Simulation summary

With GAM, we obtain for TaMoFe4 (P-3m1) a magnetization M of 1.6 μB per atom.

Calculations on SiSn (I-4m2) with PET-MAD-S 1.6 (machine-learned potential) yield a ΔH_f of 0.5 eV/atom.

With GGA-PBEsol, we obtain for C6 Ge3 Nb1 Ta2 (P3m1, trigonal) a V/N of 13 Å³/atom.

Calculations on Al1 O6 Sc2 Y1 (R-3, rhombohedral) with GGA-PBEsol yield a ΔH_f of -3.4 eV/atom.